formula; symmetry; case; method; remark; result
UCoSn5; P4/mmm; -; HSEsol; -; theoretical band gap Eg 0.00 eV
Hg5ZnS2Te4; P3m1; +1% uniaxial strain along [1-100]; PET-OMat-S (machine-learned potential); -; volume 32.4 Å³/atom
CsUTiTe5; Pmma; +2.4% biaxial strain in the (001) plane; hybrid DFT (HSE06); -; magnetic moment per atom 0.30 μ_B/atom
VPd2; Immm; -; DFT (r2SCAN); -; "N(E) within ~0.2 eV of EF 0.806 states/eV per atom; average band velocity magnitude at EF 4.156 10⁵ m/s"
Hf2GeSiO8; P-4m2; +1.5% biaxial strain in the (001) plane, other dimensions held; HSE06@PBE; -; theoretical lowest direct band-gap energy E_dir 4.643 eV
W3Ru2; R-3m; -; DFT (r2SCAN); -; N(E) within ~0.2 eV of EF 0.666 states/eV per atom
TiIrCoPt; F-43m; -; hybrid DFT (HSE06); doubtful: it includes the strain energy of another functional's geometry; formation energy per atom -0.47 eV/atom
Ti5In2; C2/m; -1% uniaxial strain along [001]; DFT (r2SCAN); -; "N(E) within ~0.2 eV of EF 0.898 states/eV per atom; ΔE vs. the undeformed cell 0.721 meV per atom; σ (uniaxial, tension positive) -1.037 GPa"
CoNi2Ga; P4/mmm; -; r²SCAN+rVV10; -; magnetic moment per atom 0.55 μ_B/atom
CsBrF6; R-3m; +1.5% uniaxial strain along [0001]; PET-MAD-S 1.6+D3(BJ) (machine-learned potential); -; "ΔE vs. the undeformed cell 0.216 meV per atom; σ (uniaxial, tension positive) 0.248 GPa"
In4Ga2AlP7; R3m; -; DFT (PBEsol); -; formation energy per atom -0.28 eV/atom
Mg4HgTe5; R-3m; -; MS-PBEl; -; N(E) within ~0.2 eV of EF 0.213 states/eV per atom
Cd2Pb8Se3STe6; Pm; -; PET-OMAD-S (machine-learned potential); -; "G_VRH 7.95 GPa; modulus of elasticity (Hill average) 21.72 GPa; ν (Hill average) 0.366; polycrystalline longitudinal elastic wave velocity vl 2.249 km/s; polycrystalline transverse sound velocity 1.034 km/s; Debye temperature ΘD from the average sound velocity 108.6 K"
BaZrO3; I4/mcm; -; DFT (PBEsol); -; "C11 264.4 GPa; C12 93.28 GPa; C13 94.60 GPa; C33 324.1 GPa"
BaAlBr6; Fm-3m; at 1.5 GPa; DFT (PBEsol); -; N(E) within ~0.2 eV of EF 1.163 states/eV per atom
LaBiAl2O6; Imm2; -; DFT (PBEsol); -; formation energy per atom -2.83 eV/atom
IrCo2RuSi4; Pmmm; at 5 GPa; PBEsol+DMFT; -; theoretical band gap Eg 0.00 eV
RuBi4Cl2; I4/m; -; HSE06+D3; -; "density 7.843 g/cm^3; mean nearest-neighbor separation 2.807 Å; cell parameter a 11.25 Å; c lattice constant 6.745 Å; avg. NN distance at the Cl site (2 neighbors) 2.827 Å"
PrMgPO; R-3m; -; DFT (PBEsol); -; formation energy per atom -1.99 eV/atom
W2Ru3Ni; Cm; +2.4% biaxial strain in the (100) plane; hybrid DFT (HSE06); -; theoretical band gap Eg 0.00 eV
Ba3GeAlSn2; Imm2; -; DFT (r2SCAN); -; N(E) within ~0.2 eV of EF 0.465 states/eV per atom
Al3BNAs3; Cm; on the lattice of Ga3BNAs3; DFT (r2SCAN); doubtful: the result may have an error that comes from the set-up or the analysis; d_avg (Al site to first-shell neighbours) 2.260 Å
HfInTe2; R-3m; -; DFT (PBEsol); -; "N(E) within ~0.2 eV of EF 0.540 states/eV per atom; average band velocity magnitude at EF 6.281 10⁵ m/s"
Hf3IrAu2Al3; P-62m; -; SCAN; -; N(E) within ~0.2 eV of EF 0.448 states/eV per atom
LaCdAg3Si2; Amm2; -; SevenNet-l3i5 (machine-learned potential); without LO-TO splitting; highest-frequency Γ mode without LO–TO splitting 391 cm^-1
Ag2SiSeTe2; Cmc21; -; DFT (r2SCAN); -; volume 28.4 Å³/atom
Sr2PdH4; I4/mmm; on the lattice of Ca2PdH4; SOGGA11; -; "C33 96.03 GPa; C44 31.52 GPa; ν (Hill average) 0.291; polycrystalline longitudinal elastic wave velocity vl 4.552 km/s; polycrystalline transverse sound velocity 2.471 km/s; Debye temperature ΘD from the average sound velocity 348.5 K"
CaPbHgO2Cl2; Cm; -; WC; -; electron effective mass m* 0.67 m_0
YIn3AlN5; Imm2; -; DFT (PBEsol); -; electron effective mass m* 0.10 m_0
Pb2CdTe3; I4/mmm; -; hybrid DFT (HSE06); without LO-TO splitting; highest-frequency Γ mode without LO–TO splitting 122 cm^-1
Ge2Cd2SeTe3; P3m1; -; hybrid DFT (HSE06); -; theoretical band gap Eg 0.00 eV
CsAuMnTe2; Cmme; spins up-up-down; DFT (r2SCAN); -; "maximum atom-resolved spin moment 4.362 μ_B; ΔE vs. the calculation with initially parallel spins -87.52 meV per Mn atom"